Task: estimate the r2SCAN+rVV10 result for a shorted capacitor of polar (Pca21) ZrO2 (111) between Si-ended CoSi2(111) electrodes (6 cation planes thick, fluorite-type CoSi2 strained to fit the film, abrupt single-domain model, polarization counted from cubic fluorite, at the interface that the polarization points toward) (remark: not checked against measurements).
Answer: number of contacts per unit area between film Zr and electrode Co atoms 6.6 per nm², minimum distance between Zr in the film and Co in the electrode 3.08 Å and mean interfacial bond length between film Zr and electrode Co 3.24 Å

Q: What does r2SCAN+rVV10 give for a shorted capacitor of polar (Pca21) Hf0.5Zr0.5O2 (001) between Co-ended CoSi2(001) electrodes (8 cation planes thick, ordered alloy, fluorite-type CoSi2 strained to fit the film, abrupt single-domain model, polarization counted from cubic fluorite, at the interface that the polarization points away from) (remark: not checked against measurements; the electrode is strained by up to 5.1%)?
A: The number of contacts per unit area between film Zr and electrode Co atoms is 11.4 per nm², the minimum distance between Zr in the film and Co in the electrode is 3.24 Å and the mean interfacial bond length between film Zr and electrode Co is 3.45 Å.